Computed values

## Ge2Sb2Se2Te3 (Cm), +1.5% biaxial strain in the (100) plane
r²SCAN results
volume: 30.8 Å³ per atom

## ReNbW₂S₈ (P3m1, #156)
PBE+D3(BJ) results
density of states within about 0.4 eV of the Fermi level: 0.373 states/eV per atom
spin polarisation near the Fermi level: 7.68 %
largest spin moment on one atom: 0.285 μB